First-principles data

compound & symmetry & case & method & ground-state partial charge on zirconium from Bader analysis [e] & change in Zr Bader charge relative to the perfect crystal [e] \\
\hline
monoclinic zirconium dioxide & P2₁/c, no. 14 & point defect V_{O}, charge +2, on the O site with 3 Zr at 2.05 to 2.16 Å, atom: Zr with 6 O at 2.04 to 2.22 Å, 2.3 Å from the defect & DFT-r2SCAN & 2.61 & -0.05 \\